{"compound": "a-InGaZnO4 obtained at a quenching rate of 270 K ps⁻¹", "system": "Zn atom (neighbours O at 1.88, 1.94 and 2.11 Å; H at 1.67 Å; nearest metal In at 2.98 Å; 1.67 Å from the defect) at interstitial H (charge -1; as H on metal; nearest metals Zn at 1.7 Å, In at 1.8 Å, Ga at 3.0 Å, Zn at 3.0 Å and Ga at 3.5 Å)", "method": "LAK on r²SCAN geometries", "remark": "such values missed their lab check; a learned potential made the glass; usually not the lowest form at this charge", "quadrupole coupling C_Q of ⁶⁷Zn [MHz]": 25.1, "field-gradient asymmetry η": 0.77}
{"compound": "bare Cu(100)", "system": "ordered monolayer of the thiol C11H24S (R-SH → RS* + ½ H2, R = undecyl)", "method": "BEEF-vdW on rev-vdW-DF2 geometries", "remark": "not checked against measurements; without the metal adatoms that real thiolates bind; a small difference, which magnifies errors", "reaction energy per added molecule (on going from 3.94 to 4.51 per nm², negative if favourable) [eV]": -2.0, "reaction energy per added molecule (on going from 4.51 to 5.26 per nm², negative if favourable) [eV]": -1.7}
{"compound": "Ge", "space_group": "Fd-3m", "system": "under a constant hydrostatic pressure of 8 GPa, in tension along [100], other stresses relaxed, stress and strain counted from the hydrostatic state", "method": "GGA-PBEsol", "remark": "not checked against measurements; in r2SCAN an instability sets in before the peak", "ideal tensile strength (first peak of the true stress) [GPa]": 18.4, "engineering tensile strain at the peak stress [%]": 21.4}
{"compound": "tBuCOOH adsorbed on β-Si3N4(0001) with 6.0 F and 6.0 NH per nm²", "system": "molecularly adsorbed at 0.67 per nm²", "method": "r²SCAN+rVV10", "deformation energy of the surface [eV]": 0.08, "deformation energy of the adsorbate [eV]": 0.02, "interaction energy of the deformed adsorbate and surface [eV]": -0.91, "nonlocal dispersion term of the adsorption energy [eV]": -0.33}
{"compound": "e + InHI2 → H + InI2+ + 2e (dissociative ionization, gas phase)", "method": "ωB97M-V//ωB97X-D3(BJ)", "remark": "not checked against measurements", "thermochemical threshold energy at 0 K [eV]": 10.12}
{"compound": "amorphous mixed oxide of indium, gallium and zinc in the atomic proportions 3:1:1", "system": "In atom (bonded to 6 O at 2.10 to 2.36 Å), quenched structure 4, no defects", "method": "LAK on r²SCAN geometries", "remark": "such values missed their lab check, which had only other elements; a learned potential made the glass", "quadrupole coupling C_Q of ¹¹⁵In [MHz]": -201}
{"compound": "appearance of Br⁺ from gaseous RhBr(CO)2 under electron impact (co-products: Rh(CO)2 + 2 e⁻)", "method": "B2GP-PLYP-D3(BJ)//ωB97X-D3(BJ)", "remark": "not checked against measurements", "thermochemical threshold energy at 0 K [eV]": 14.85}
{"compound": "an adatom of Bi on free-standing monolayer 1T-ZrS2", "method": "r²SCAN+rVV10", "remark": "such values missed their lab check", "transition level above valence band (+2/+1) [eV]": 0.73, "transition level below conduction band (+2/+1) [eV]": 0.80, "transition level relative to the vacuum level (+2/+1) [eV]": -6.07, "transition level above valence band (+1/0) [eV]": 1.22, "transition level below conduction band (+1/0) [eV]": 0.32, "transition level relative to the vacuum level (+1/0) [eV]": -5.58}